DFT results

- a Si dangling bond (backed by two Si and one O) near the interface of HfO2/SiO2 on Si(001), 0.6 Å into the Si from interface 1, the upper (001) face of Si against SiO2, total charge 0, reaction: Si-Cl + H2O → Si-OH + HCl: RPBE + transition-state theory with a kT/h prefactor (remark: one path at one site in one model; the bonds that change differ from those named; not checked against measurements) log₁₀ of the forward reaction rate (s⁻¹) including zero-point energy at 125 °C 7.6, log₁₀ of the forward reaction rate (s⁻¹) including zero-point energy at 400 °C 10.0, log10 of the ZPE-corrected reverse rate constant in s⁻¹ at 125 °C -32.0, log10 of the ZPE-corrected reverse rate constant in s⁻¹ at 400 °C -13.4